Computed values

Within r²SCAN+rVV10, the reaction PH3(g) + Cl* → PH2* + HCl(g) (exchange with a surface group; the molecule's H atom bonds to the surface group's Cl atom, and the rest of the molecule stays on the surface) at a surface Ga atom on mixed-dimer GaP(001)-(2×4) surface, otherwise clean (a neighbouring P bears H, 2.36 nm² cell) is found to have a ΔZPE (adsorbed reactants → transition state) of -0.08 eV, a vibrational zero-point contribution to the saddle-point energy relative to the reactants at infinite separation of -0.02 eV, a ZPE correction to E$_{ads}$ (before reaction) of 0.07 eV and a ZPE contribution to ΔE$_{rxn}$ (separated products relative to separated reactants) of -0.03 eV.
A Ga atom (bonded to 4 O at 1.81 to 1.92 Å) (the 3rd highest in coupling of 6 such) in amorphous Ga-Zn mixed oxide with a molar Ga-to-Zn ratio of 1:1 (defect-free, quenched sample 3) was studied in DFT (r2SCAN) (remark: such values missed their lab check; a learned potential made the glass), where its ⁷¹Ga quadrupolar coupling constant C_Q equals -12.3 MHz and its EFG asymmetry parameter η equals 0.76.